{"compound": "NiTiGe half-Heusler (110) surface", "system": "film 9.9 angstroms in thickness", "method": "DFT (PBEsol)", "surface formation energy [J/m²]": 2.44}
{"compound": "orthorhombic ScOF", "space_group": "Fddd", "system": "Mg_{Sc}, 1 in every 8 substituted", "method": "vdW-DF-C09", "net spin magnetic moment per cell [μ_B]": 1, "maximum spin magnetic moment on a single atom [μ_B]": 0.194}